Computed values

* wurtzite AlN [P63mc], Si on Al's site next to Y on Al's site, in its lowest form at each charge: HSE06 (remark: a charge isn't stable at this strain; not checked against measurements) thermodynamic transition level ε(0/-1) relative to the valence band maximum under +2% biaxial strain in the (001) plane 4.995 eV
* β-Si3N4, B_Si-Mg_Si, lowest formation energy configuration for each q: HSE06 (remark: the pair may not be bound; the supercell may bias an open shell's anisotropy; it may have changed its form; not checked against measurements) thermodynamic transition level ε(-2/-3) relative to the valence band maximum under +2% biaxial strain in the (001) plane 2.615 eV
* CuAu-type InGaAs2, Sn_In-Vac_In, ordered alloy, lowest-energy configuration for each charge state: HSE06 (remark: the spin is unsure; it may have changed its form; not checked against measurements) thermodynamic transition level ε(0/-1) relative to the valence band maximum under +2% biaxial strain in the (001) plane 0.237 eV
* 4H-SiC [No. 186], Be_Si-Mg_Si, lowest formation energy configuration for each q: HSE06 (remark: the spin is unsure; its two charges lie on unlike sites or axes; it may have changed its form; not checked against measurements) thermodynamic transition level ε(-1/-2) relative to the valence band maximum under +2% biaxial strain in the (001) plane 0.987 eV
* hexagonal GaN, Ca_Ga-Cd_Ga, lowest formation energy configuration for each q: HSE06 (remark: the spin is unsure; a charge isn't stable at this strain; not checked against measurements) thermodynamic transition level ε(+1/0) relative to the valence band maximum under +2% biaxial strain in the (001) plane -0.018 eV